DFT results

compound & symmetry & system & method & remark & result \\
\hline
gaseous SnH2Br2 & - & name: dibromodihydridotin & r2SCAN-D4//ωB97X-D3(BJ) & not checked against measurements & IE_ad 9.77 eV; vertical electron affinity (VEA) 0.20 eV; adiabatic electron affinity (AEA) 1.70 eV; vertical detachment energy (VDE) of the anion 3.02 eV \\
Ce-alloyed polar Pca2₁ Hf0.5Zr0.5O2 with Ce on 9.38% of cation sites & - & zero stress, single Zr15Hf14Ce3O64 SQS cell, homogeneous polarization switching with polar and spacer layers interchanged & DFT-r2SCAN & not checked against measurements & energy difference between the reversed and initial states at fixed dopant positions 0.0 meV per formula unit; spontaneous polarization Ps (half the switched charge along c) 47.6 μC/cm² \\
hydroxylated α-Al2O3(0001) termination with 15.3 μ-OH/nm² & - & Hf atom (in C12H30HfN3; bonded to 3 N, and to 3 O of the surface) of the adsorbed product of the step O-H* + Hf(NEt2)4 → O-Hf(NEt2)3* + HNEt2, adsorbate coverage of 0.73 per nm² & HSE06 ΔSCF on r2SCAN+rVV10 geometries & not checked against measurements; the product may have lower forms; less sure for a transition metal in a compound & core-level Hf 4f7/2 binding-energy shift (relative to Hf bonded to 4 N in gaseous Hf(NEt2)4) -0.59 eV \\
low-cristobalite SiO2 (101) facet terminated by single silanols at 4.9/nm² & - & O atom (in Cl3H2HfO3Zr; bonded to H, Hf and Zr) of the adsorbed product of the step Hf-O-H* + ZrCl4 → Hf-O-ZrCl3* + HCl (earlier: HfCl4 binds at O-H and loses Cl as HCl, then H2O replaces the grafted group's Cl with OH, releasing HCl (three times)), adsorbate coverage of 0.61 per nm² & HSE06 ΔSCF on r2SCAN+rVV10 geometries & not checked against measurements; the product may have lower forms & O 1s core-level shift with respect to O bound to 2 H atoms in gaseous H2O -1.40 eV \\
F-terminated Si(100)-(2×1) (one F per dimer atom) & - & etch step F2(g) → F (on a further Si and a further Si) + F (on the site's own Si), with the surface's Si-Si parted (the first reaction of F2 near the Si-Si back bond of (*Ge)(*Si)SiF2; once the site has reacted with 1 F2; Ge in place of one of the site's Si neighbours), computational cell spanning 1.18 nm² in the surface plane & r2SCAN+rVV10 & this method missed its lab check on barriers; another bond may react more easily; no saddle was found & activation energy Ea referenced to the path's starting point 0.00 eV \\
free-standing ZrO2 slab (parent phase: antipolar orthorhombic Pbca, orientation: (211), cation layers: 3) & - & indices defined for lattice constants 10.1, 5.3, 5.1 Å, nothing adsorbed & r2SCAN+rVV10 & this method missed its lab check & Δd_1,2/d_bulk (cation layers counted from the surface, average of both surfaces) 0.4 % \\
amorphous In-Ga-Zn oxide (In:Ga:Zn = 5:1:6) & - & O atom (neighbours Zn at 1.89 Å (which has 4 O), Zn at 1.91 Å (4 O), Zn at 2.07 Å (3 O), In at 2.21 Å (7 O); 2.88 Å from the defect) at an O vacancy (charge 0; the missing O was bonded to 1 In and 3 Zn; nearest metals In at 1.5 Å, Zn at 1.5 Å, Zn at 2.4 Å, Zn at 2.9 Å and In at 3.5 Å) & HSE06 ΔSCF on r2SCAN geometries & not checked against measurements; a learned potential made the glass; it may ionize in a larger cell & ΔBE(O 1s) relative to the O mean in the defect-free film 0.01 eV \\
zincblende GeSi & - & fluorine-on-germanium substitution & r2SCAN with HSE06 band edges & - & ZPL position for hole capture by a center of charge -1 0.59 eV \\
the gas-phase dissociation Me2SO⁺ → CH3SO + CH3⁺ & - & parent molecule: dimethyl sulfoxide & ωB97M-V//ωB97X-D3(BJ) & not checked against measurements & dissociation energy at 0 K 3.24 eV \\
CH2CHCH2 adsorbed on Mo(321) & - & - & r2SCAN+rVV10//rev-vdW-DF2 & the same calculation in rev-vdW-DF2 missed its lab check & formation energy relative to CH4(g) and H2(g) 1.12 eV \\
adsorbed RuH on Al-terminated RuAl(100) & - & - & rev-vdW-DF2 & this method missed its lab check & formation energy using bulk ruthenium and the gas-phase H2 molecule as references 1.10 eV \\
BN(1L)/Ga2Se3(1L) stack (polar Ga2Se3, α-In2Se3 prototype) & - & √7×√7 on √3×√3 cells, rotated by 11°, the polar layer strained to fit, the polar layer's dipole towards BN, which lies on its fourfold side & optB86b-vdW & not checked against measurements & interlayer binding energy 18.01 meV/Å^2; interlayer separation measured between the facing planes of atoms 3.460 Å; ΔV (vacuum above minus vacuum below) 1.249 V \\
the product complex of the gas-phase protolysis Al(CH3CH(CH3)O)(CH3)2 + HCl → Al(CH3)2Cl + CH3CH(CH3)OH & - & singlet & ωB97X-D3(BJ) & - & Al-O bond length (bond that breaks during the reaction) 1.96 Å; bond order (Mayer) of the Al–O bond broken on going from reactants to products 0.48; H-Cl bond length (bond that breaks during the reaction) 3.54 Å; bond order (Mayer) of the H–Cl bond broken on going from reactants to products 0.00; Al–Cl distance (bond formed in the reaction) 2.17 Å; Al-Cl Mayer bond order (bond formed by the reaction) 1.01 \\
Al in place of one Si atom in the top plane of the Ru/Si-terminated CsCl-type RuSi(110) surface & - & - & BEEF-vdW on rescaled rev-vdW-DF2 geometries & the same calculation in rev-vdW-DF2 missed its lab check on pure metals & formation energy of substitutional Al on the Si site (referenced to the elemental solids) -0.31 eV; segregation energy E_seg with respect to the same type of site at a depth of 4.2 Å (negative if this site is favoured) 0.17 eV \\
gas-phase electron-impact dissociative ionization e + MoSF → MoF⁺ + S + 2e & - & - & B2GP-PLYP-D3(BJ)//ωB97X-D3(BJ) & not checked against measurements & thermochemical threshold Eth(0 K) 12.57 eV \\
gas-phase dissociative ionization e⁻ + AuMe2 → AuMe⁺ + CH3 + 2 e⁻ & - & - & ωB97M-V//ωB97X-D3(BJ) & not checked against measurements & thermochemical threshold Eth(0 K) 10.28 eV \\
gas-phase insertion pathway from SiH4 + SiH2 to Si2H6 & - & - & CCSD(T)//ωB97X-D3(BJ) & the same calculation in ωB97M-V missed its lab check on activation energies; part of the path wasn't followed, so the barrier may be higher & singlet TS enthalpy at 298 K with respect to the isolated reactants -28.5 kJ/mol \\
tetragonal molybdenum disilicide & #139 & free-standing 1.13 nm thick (110) film, slab of 5 atomic layers, ordered N adlayer (5.6 atoms/nm²) on the top surface & DFT-r2SCAN & not checked against measurements & adsorption energy per N atom relative to ½ N2 (negative = bound, no ZPE) -0.63 eV \\
trigonal Al3Pt2 & #164 & aluminum vacancy, Al sublattice, 2d sites & LAK + defect scattering theory & not checked against measurements & average residual resistivity per at.% over crystal directions, dilute limit 14.7 μΩ cm per at.% \\
Ta ad-cluster of 2 atoms on Co(0001) & - & energetically best arrangement flat on the substrate & RPBE & - & shortest intracluster Ta–Ta distance 3.04 Å; closest contact with a surface Co atom 2.26 Å; net Bader charge of the cluster 1.22 e; Hirshfeld-partitioned net spin moment on the supported cluster 1.0 μB; E_adh, frozen free-cluster reference (positive = bound) 9.80 eV \\
monocation [Al(C5H7O2)(OH)(H2O)3]⁺ in water solution & - & octahedral, singlet, ligand bound by 2 carbonyl O; ligand, in any protonation state: acetylacetonate & B3LYP-D4/C-PCM with no outer waters & - & highest vibrational wavenumber in the harmonic approximation 3852 1/cm \\
the gas-phase dissociative electron attachment e⁻ + CH2FCHF2 → CH2FCF2⁻ (as loosely held pieces) + H & - & parent molecule: 1,1,2-trifluoroethane & CCSD(T)//ωB97X-D3(BJ) & not checked against measurements & thermochemical threshold Eth(0 K) 2.07 eV \\
gaseous WCl2(OH) & - & name: dichloro(hydroxo)tungsten & PBE0-D3(BJ)//ωB97X-D3(BJ) & not checked against measurements; a ground state's spin is unsure & IE_ad 7.67 eV; adiabatic electron affinity (AEA) 1.11 eV; vertical detachment energy (VDE) of the anion 1.23 eV \\
bare (001) surface of C54-TiSi2 & - & C atom (bonded to O and 2 C, and to Si of the surface) of intact adsorbed hexafluoroacetylacetone (enol), adsorbate coverage of 0.64 per nm² & RPBE ΔSCF on r2SCAN+rVV10 geometries & not checked against measurements; the thin slab distorts; the surface is metastable, as it has a lower form & core-level C 1s binding-energy shift (relative to C bonded to O and 2 C in gaseous Hhfac, 1.31, 1.36 and 1.52 Å from its heavy neighbours, after adding the adsorbate-free surface's work function) -3.60 eV \\
orthorhombic lanthanum ditelluride & #28 & crystal structure from r2SCAN, cell edges b, a, c in order of increasing length & DFT-PBEsol & without dispersion, so weakly bound layers or chains may lie too far apart & ρλ along the a axis at constant λ 75.4 ×10⁻¹⁶ Ω m²; ρ₀λ product along b (constant mean free path approximation) 134 ×10⁻¹⁶ Ω m²; c-axis ρ₀λ figure of merit in the constant-mean-free-path approximation 708 ×10⁻¹⁶ Ω m²; resistivity-mean free path product ρλ in the constant-λ approximation (from the orientationally averaged conductivity) 135 ×10⁻¹⁶ Ω m² \\
amorphous indium zinc oxide with an atomic In:Zn ratio of 1:5 & - & Zn atom (neighbours O at 1.95, 1.98, 1.99 and 2.00 Å; nearest metal Zn at 2.77 Å; 3.06 Å from the defect) at interstitial H (charge 0; as H on metal; nearest metals Zn at 1.7 Å, Zn at 1.7 Å, Zn at 2.5 Å, Zn at 2.9 Å and Zn at 3.0 Å) & LAK on r2SCAN geometries & a learned potential made the glass; the structure isn't a minimum in HSE06; the isotropic part lacks core polarization; this form is never the stable one in HSE06 & A_iso(⁶⁷Zn) -7.4 MHz; ⁶⁷Zn hyperfine tensor eigenvalue closest to zero -6.7 MHz; ⁶⁷Zn hyperfine principal value (intermediate in magnitude) -7.0 MHz; principal ⁶⁷Zn HFCC (largest in magnitude) -8.6 MHz \\
clean Si(001)-(2×1) with one Sn atom in the nearest equivalent top-layer site not bonded to the reaction site & - & reaction PH3(g) → PH2* + H* (dissociative adsorption) at the two atoms of one dimer (bare Si and bare Si), cell cross-section 2.36 nm² parallel to the surface & transition-state theory on rev-vdW-DF2//r2SCAN+rVV10 & r2SCAN+rVV10 missed its lab check on barriers; the adsorbed state is at another site & log₁₀ of the first-order rate constant for reaction from the adsorbed state, in s⁻¹, at 400 °C 6.7; log₁₀ of the first-order rate constant for reaction from the adsorbed state, in s⁻¹, at 600 °C 8.1; log₁₀ of the first-order rate constant for reaction from the adsorbed state, in s⁻¹, at 800 °C 8.9; log₁₀ of the first-order rate constant for reaction from the adsorbed state, in s⁻¹, at 1000 °C 9.5 \\
Zr silicate Zr-O bond cleavage by HF (Zr(OH)3-OSi(OH)3 cluster, water as solvent) & - & pathway with the entering group first bound to the metal, at 1 M etchant with 3 more explicit waters & r2SCAN-D4/SMD//B3LYP-D4 & this method missed its lab check; includes the metal's uptake of water; the metal may hold too few waters; forms with a further bridge, which can be much lower, were left out & relative Gibbs energy of the pre-reactive complex (25 °C, separated reactants as zero) -50.2 kJ/mol; Gibbs free energy change at 25 °C from the separated reactants to transition state 1 (Zr-F bond-forming step) -15.1 kJ/mol; relative Gibbs energy of intermediate 1 (bond intact, new group other than H2O on the metal center, 25 °C, separated reactants = 0) -82.3 kJ/mol; Gibbs free energy of TS2 (2 H transfers) relative to the separated reactants at 25 °C -42.4 kJ/mol; relative free energy of the bond-intact second intermediate bearing a new non-aqua ligand on the metal (25 °C, sum of isolated reactants set to zero) -46.4 kJ/mol; TS3 free energy vs. free reactants (Zr-O bond rupture, 25 °C) -32.8 kJ/mol \\
(111)-stacked superlattice of perovskite-structured SrTiO3 and LaAlO3 & - & 2:2 cation layers per repeat, no external stress & DFT (LDA) & not checked against measurements & energy of formation from the perovskites, 0.5 SrTiO3 + 0.5 LaAlO3 23.2 meV per formula unit \\
F atom elimination from TaF4(NH2) upon gas-phase electron capture to leave the TaF3(NH2)⁻ anion & - & - & ωB97M-V//ωB97X-D3(BJ) & not checked against measurements & thermochemical threshold Eth(0 K) 4.75 eV \\
boron at the (11-21)[1-100] symmetric tilt grain boundary in hcp ruthenium & - & solute concentration at the boundary of 1 atom/0.84 nm² & DFT-PBEsol & the same calculation in r2SCAN missed its lab check & E_seg,min (from a bulk Ru interstitial site, negative if bound) -0.35 eV \\
Br atom elimination from CuClBr upon gas-phase electron capture to leave the CuCl⁻ anion & - & - & B2GP-PLYP-D3(BJ)//ωB97X-D3(BJ) & not checked against measurements; the double hybrid and the other functionals disagree & thermochemical threshold Eth(0 K) 0.03 eV \\